CuAl₂ (copper dialuminide) (space group I4/mcm, no. 140), Pd randomly substituted for Cu, concentration 9% on the copper sublattice, 2.9 per 100 sites overall by GGA-PBEsol -> root mean square deviation (RMSD) of atomic positions from the lattice sites 0.03 angstrom, peak principal strain w.r.t. the perfect crystal of equal volume, any cell, error up to 2 percentage points 0.7 %
NiAl (space group Pm-3m), randomly placed Pd atoms on Ni sites, 25.0 per 100 lattice sites, or 50% of the Ni sites by GGA-PBEsol -> root mean square deviation (RMSD) of atomic positions from the lattice sites 0.08 angstrom, peak principal strain w.r.t. the perfect crystal of equal volume, any cell, error up to 2 percentage points 0.4 %